ScInGaN3 [Cc] by r2SCAN meta-GGA → calculated largest energy gap near the Fermi level 2.532 eV, calculated energy separation between the highest filled and lowest empty states 2.532 eV
hexagonal YNiSn(10-10) slab [P-62m], film 18.7 angstroms in thickness by optPBE-vdW (remark: doubtful: it includes the strain energy of another functional's geometry) → specific surface energy 1.42 J m⁻²
orthorhombic SrHN [Cmcm], Se dopant on a N site, sublattice concentration 1/16 by HSE06 hybrid DFT → calculated largest energy gap near the Fermi level 2.178 eV, calculated energy separation between the highest filled and lowest empty states 0.000 eV
rhombohedral VSnO₂ [R-3m] by r2SCAN meta-GGA → V/N 13.5 Å³ per atom
tetragonal TaNbMoMn [P4mm], Fe dopant on a Mn site, sublattice concentration 1/8 by mBEEF (remark: doubtful: it includes the strain energy of another functional's geometry) → ΔE_sub -0.05 eV
monoclinic PdSnSe₄ [P2/m], isolated sheet, 2L by rVV10 → cleavage energy 0.55 J m⁻²
LaY2Cu2Al7 [C2/m], neutral Cu interstitial, 36-atom cell by HSE06 hybrid DFT → density of electronic states g(E) within roughly 0.4 eV on either side of the Fermi level 0.299 states/eV per atom
tetragonal RhPtNiAl₃ [P4mm], neutral antisite Al on the Pt sublattice, 24-atom cell, chemical potentials of the pure elements by WC (remark: doubtful: it includes the strain energy of another functional's geometry) → ΔEf 2.05 eV
tetragonal ordered Ta₀.₂Nb₀.₈ [I4/m] by DFT (PBEsol) → density of electronic states g(E) within roughly 0.2 eV on either side of the Fermi level 1.438 states/eV per atom, isotropic shear modulus μ (Hill approximation) 40.12 GPa, Young's modulus (Voigt–Reuss–Hill average) 112.3 GPa, elastic stiffness constant C11 250.6 GPa, elastic stiffness constant C12 166.5 GPa, elastic stiffness constant C13 144.8 GPa
hexagonal Pt₂Sn₃ [P6₃/mmc], Rh dopant on a Sn site (6-fold site), with 16.7% rhodium by v2-sregTM → density of electronic states g(E) within roughly 0.4 eV on either side of the Fermi level 0.483 states/eV per atom
trigonal ordered Cs₁.₅Na₀.₅MoO₄ [P-3m1], neutral interstitial He atom, 28-atom cell, chemical potentials of the pure elements by HSE06 hybrid DFT → ΔEf 0.40 eV
tetragonal Ag₂TeI₄(100) slab [I4/m], film 12.0 angstroms in thickness by HSE06 hybrid DFT → EA 4.92 eV
tetragonal ordered Sn₀.₁₂₅Ge₀.₂₅Si₀.₆₂₅ [P-42m], neutral antisite Ge on the Si sublattice (next to 4 Si), 32-atom cell, chemical potentials of the pure elements by r2SCAN meta-GGA → ΔEf 0.00 eV
monoclinic RuPtO₄(010) slab [P2₁/c], film 9.0 angstroms in thickness by DFT (PBEsol) → density of electronic states g(E) within roughly 0.2 eV on either side of the Fermi level 0.709 states/eV per atom
tetragonal Rh₃BSn(101) slab [P4/mbm], film 10.2 angstroms in thickness by r2SCAN meta-GGA → average nearest-neighbour interatomic distance 2.141 Å, height difference between the highest and lowest nuclei in the film 9.643 Å, shortest interatomic distance 1.906 Å
Ta₅Mo₂, (001) slab, thickness ≈ 14 Å, indexed as {310} in the underlying cubic cell by DFT (PBEsol) → density of electronic states g(E) within roughly 0.2 eV on either side of the Fermi level 0.853 states/eV per atom
L12 Pt₃In(311) slab, film 7.2 angstroms in thickness by HSE06 hybrid DFT → electron work function 4.90 eV
Lu3Au3Sb4 [I-43d], Hf substituting for Lu, 1 in 12 by PET-OMAD-S (machine-learned potential) → ΔE_sub 1.49 eV
orthorhombic YAlC(110) slab [Cmcm], film 6.5 angstroms in thickness by r2SCAN meta-GGA → electron work function 3.04 eV
orthorhombic Ba₂PdZn₄Ge₃ [C222], Ga dopant on a Zn site (site 3 of 3), sublattice concentration 1/12 by r2SCAN meta-GGA → ΔE_sub -0.18 eV
orthorhombic BaAg(010) slab [Pnma], film 9.7 angstroms in thickness by DFT-LDA → calculated band gap 0.00 eV
orthorhombic GeSiN₂O [Pmm2], P dopant on a N site (next to 1 Ge and 2 Si), sublattice concentration 1/16 by r2SCANh → calculated largest energy gap near the Fermi level 4.522 eV, calculated energy separation between the highest filled and lowest empty states 4.522 eV
1T-ZrTe₂, Pd dopant on a Zr site, sublattice concentration 1/9 by rev-vdW-DF2 → density of electronic states g(E) within roughly 0.4 eV on either side of the Fermi level 0.368 states/eV per atom
tetragonal ordered Ba₀.₅Sr₀.₅MgSi [P4mm], Sb dopant on a Si site (site 2 of 2), sublattice concentration 1/16 by r2SCAN meta-GGA (remark: doubtful) → density of electronic states g(E) within roughly 0.4 eV on either side of the Fermi level 0.207 states/eV per atom